- (100) Co$_{2}$Pt surface in C2/m, No. 12, 15.4 Å slab: HSE06 average DOS within approximately ±0.2 eV of the Fermi level 0.249 states/eV per atom, DOS spin polarization near E$_{F}$ -16.15 %, highest spin magnetic moment among all atomic sites 2.320 Bohr magnetons
- Bi3AsS6 in Cmc21, Te substituting for S (next to 1 As and 3 Bi), 1 in 24: r2SCAN0 computed largest energy gap near the Fermi level 2.686 eV, computed energy gap between occupied and unoccupied states 2.686 eV
- YRh$_{2}$Bi$_{2}$ in Pmmn, No. 59: r2SCAN average DOS within approximately ±0.4 eV of the Fermi level 0.549 states/eV per atom
- YZrN2 in P4/mmm: PBEsol min. optical phonon freq. at Γ (imag. as negative) 203.1 cm-1
- (001) AlBiS$_{2}$ surface in P2/c, No. 13, 11.8 Å slab: r2SCAN+SOC E$_{vac}$ − E$_{F}$ 4.55 eV
- ordered Sc$_{0.25}$Ga$_{0.5}$Al$_{0.25}$N in Cmmm, No. 65: SCAN+rVV10 computed largest energy gap near the Fermi level 0.825 eV, computed energy gap between occupied and unoccupied states 0.825 eV
- Tl2CO3 in C2/m: r2SCAN+rVV10 E$_{form}$ -1.25 eV/atom [experiment: formation enthalpy = -700 kJ/mol (298 K)]
- Sr3In4Ga2 in C2/m, (010) surface, 7.3 Å film: optB88-vdW (remark: doubtful: it includes the strain energy of another functional's geometry) surface energy γ 0.72 J/m2
- CdCN$_{2}$ in R$\bar{3}$m, No. 166, Pb substituting for Cd, 1 out of 13: HSE06+SOC computed largest energy gap near the Fermi level 3.840 eV, computed energy gap between occupied and unoccupied states 3.840 eV
- (100) ordered Cd$_{0.6}$Hg$_{0.4}$Se$_{0.2}$Te$_{0.8}$ surface in Imm2, No. 44, 9.1 Å slab: r2SCAN surface energy γ 0.22 J/m2
- PbSnSeTe in R$\bar{3}$m, No. 166, Bi substituting for Te (next to 6 Pb), 1 out of 8: HSE06 computed energy gap between occupied and unoccupied states 0.000 eV
- TiPd8 in I4/mmm, neutral Pd vacancy (next to 10 Pd and 2 Ti), 27-atom cell: PBEsol average DOS within approximately ±0.4 eV of the Fermi level 0.851 states/eV per atom
- RbMoPO5Cl in P4/nmm, (100) surface, 6.5 Å film: SOGGA net magnetization 0.11 μB per atom
- TaRu$_{5}$Al$_{4}$ in P4/mmm, No. 123, neutral Ru-on-Ta antisite, 40-atom simulation cell, with respect to the elemental phases: r2SCAN E$_{form}$ 2.42 eV
- NiCN$_{2}$ in Cmcm, No. 63, As substituting for N, 1 out of 16: vdW-DF-C09 computed energy gap between occupied and unoccupied states 0.000 eV
- LaAuSTe in Pbcm, No. 57: r2SCAN cell parameter a 6.549 Å, b-axis lattice constant 7.748 Å, lattice parameter c 8.097 Å
- BaV$_{2}$CoO$_{8}$ in P$\bar{3}$, No. 147: HSE06 computed band gap 2.26 eV
- (110) Ti$_{3}$Ni$_{2}$ surface in P4/mmm, No. 123, 4.2 Å slab: HSE06 computed band gap 0.00 eV
- Hf2Ti2BiSb in I4mm, (100) surface, 5.9 Å film: HSE06 average DOS within approximately ±0.2 eV of the Fermi level 0.830 states/eV per atom
- V$_{2}$CrB$_{6}$ in P6/mmm, No. 191: r2SCAN (remark: doubtful: it includes the strain energy of another functional's geometry) E$_{form}$ -0.62 eV/atom
- (10$\bar{1}$0) TiRhP surface in P$\bar{6}$2m, No. 189, 16.2 Å slab: HSEsol average DOS within approximately ±0.2 eV of the Fermi level 0.444 states/eV per atom
- RbNaMgO$_{2}$, film, in (001) orientation,, thickness t ≈ 9 Å (ordered-cell indices): PBEsol cell parameter a 6.070 Å, b-axis lattice constant 6.070 Å, average nearest-neighbor distance 2.164 Å, height difference Δz between the highest and lowest atoms 8.108 Å
- HgS in Pmn21, Cd substituting for Hg (4-fold site), 1 in 12: r2SCAN+D3(BJ) energy of substitution -1.05 eV
- Y$_{2}$H$_{2}$ClI$_{3}$ in P3m1, No. 156, neutral I-on-Cl antisite, supercell of 32 atoms: HISS computed largest energy gap near the Fermi level 4.230 eV, computed energy gap between occupied and unoccupied states 4.230 eV
- (010) Ba$_{2}$SrAg surface in Pnma, No. 62, 11.1 Å slab: r2SCAN+rVV10 E$_{vac}$ − E$_{F}$ 2.41 eV
- ordered In$_{0.5}$Ga$_{0.5}$As in P$\bar{4}$m2, No. 115: evGW@r2SCAN computed largest energy gap near the Fermi level 0.670 eV, computed energy gap between occupied and unoccupied states 0.670 eV [experiment: In0.5Ga0.5As (alloy): band gap = 0.8 eV (polycrystal, 100 K, direct, n = 5e16 to 2.5e18 cm-3, photoconductivity)]
- ordered Zr$_{0.5}$Ti$_{0.5}$Si$_{2}$ in Pmma, No. 51: LDA average DOS within approximately ±0.4 eV of the Fermi level 0.297 states/eV per atom
- ordered Mg$_{0.5}$Zn$_{0.5}$MoN$_{2}$ in P$\bar{3}$m1, No. 164, P substituting for N (next to 3 Mg and 3 Mo), 1 out of 16: PBEsol energy of substitution 3.25 eV
- BaRu$_{2}$BP in I4mm, No. 107, neutral interstitial O atom, supercell of 25 atoms: r2SCAN maximum host-atom displacement 0.168 Å
- (110) SrGaBi surface in Pnma, No. 62, 8.4 Å slab: r2SCAN+SOC surface energy γ 0.55 J/m2
- Ca2CdAsSb in Cmc21, (100) surface, 4.4 Å film: TASK ionization energy 3.46 eV
- fluorite PuO$_{2}$, N substituting for O, 1 out of 16: r2SCAN net magnetic moment of the simulation cell (spin only) 31 Bohr magnetons, highest spin magnetic moment among all atomic sites 4.047 Bohr magnetons